DFT results

Compound, Case, Theory, Remark, Shortest P-Ni distance from the solute [Å], Shortest P-Al distance from the solute [Å], Bader charge of the P solute [e], Voronoi volume of the P solute [Å³]
substitutional P (for Al) at the NiAl(110)‖BLG coincidence interface, "most stable site, solute coverage 1 atom/1.04 nm², coincidence of 9:20 surface cells, twist angle 30°, in-plane strain in graphene of 0.8% and -1.2%", r2SCAN+rVV10, "an idealized interface, with no sites tried inside the graphene", 2.34, 2.88, -0.60, 14.8